First-principles data

At the rev-vdW-DF2 level, a sheet of alpha-GeSe (Pnma) (2 layers) shows an average nearest-neighbor distance ⟨dNN⟩ of 2.554 Å, a z_max − z_min of the atomic positions of 8.121 Å and an average layer spacing d_avg of 5.544 Å.
According to PBEsol, a (0001)-oriented CoAlO₃ surface (R-3, no. 148) (t_film = 8.6 Å) has an average nearest-neighbor distance ⟨dNN⟩ of 1.825 Å, a film thickness measured between the outermost atomic centers of 6.517 Å and a shortest interatomic distance d_min of 1.772 Å.
According to PBEsol, a (0001)-oriented film of Ba₃GaN₃ (thickness t ≈ 8 Å (ordered-cell indices), Sc substitution at the outermost Ga sites) has an average nearest-neighbor distance ⟨dNN⟩ of 2.291 Å, a z_max − z_min of the atomic positions of 6.657 Å and a distance from a substituted site to the nearest host atom in the film of 2.045 Å.
At the PBE+D3(BJ) level, a 2D sheet of ordered InSe₀.₅S₀.₅ (Cm, no. 8) (2-layer slab) shows an average nearest-neighbor distance ⟨dNN⟩ of 2.577 Å, a z_max − z_min of the atomic positions of 13.68 Å and an average layer spacing d_avg of 8.215 Å.
At the PBEsol level, the (100) surface of α-PbO2 (Pbcn) (10.1 Å film) shows an average nearest-neighbor distance ⟨dNN⟩ of 2.121 Å, a film thickness measured between the outermost atomic centers of 9.842 Å and a shortest interatomic distance d_min of 2.081 Å.
According to PBEsol, a (001)-oriented tetragonal γ-LiAlO₂ surface (t_film = 9.4 Å) has an average nearest-neighbor distance ⟨dNN⟩ of 1.767 Å, a film thickness measured between the outermost atomic centers of 8.040 Å and a shortest interatomic distance d_min of 1.671 Å.
According to PBE, the (010) surface of In3Ga2As5 (Cm) (6.4 Å film) has an average nearest-neighbor distance ⟨dNN⟩ of 2.559 Å, a film thickness measured between the outermost atomic centers of 4.920 Å and a shortest interatomic distance d_min of 2.464 Å.
According to PBEsol, a (11-20)-oriented Al₂NP surface (R3m, no. 160) (t_film = 5.2 Å) has an average nearest-neighbor distance ⟨dNN⟩ of 1.970 Å, a film thickness measured between the outermost atomic centers of 4.316 Å and a shortest interatomic distance d_min of 1.810 Å.
At the PBEsol level, a (010)-oriented Cu₂InAlO₄ surface (C2/m, no. 12) (t_film = 4.6 Å) shows an average nearest-neighbor distance ⟨dNN⟩ of 1.845 Å, a film thickness measured between the outermost atomic centers of 3.256 Å and a shortest interatomic distance d_min of 1.759 Å.
According to PBEsol, a (110)-oriented Fe₂CoPd surface (P4/mmm, no. 123) (t_film = 5.7 Å) has an average nearest-neighbor distance ⟨dNN⟩ of 2.440 Å, a film thickness measured between the outermost atomic centers of 3.876 Å and a shortest interatomic distance d_min of 2.352 Å.
At the PBEsol level, a (110)-oriented TiNbCu₄ surface (Amm2, no. 38) (t_film = 3.8 Å) shows an average nearest-neighbor distance ⟨dNN⟩ of 2.444 Å, a film thickness measured between the outermost atomic centers of 2.956 Å and a shortest interatomic distance d_min of 2.429 Å.
According to PBEsol, a (001)-oriented C54 TiSi₂ surface (t_film = 17.0 Å) has an average nearest-neighbor distance ⟨dNN⟩ of 2.511 Å, a film thickness measured between the outermost atomic centers of 14.91 Å and a shortest interatomic distance d_min of 2.489 Å.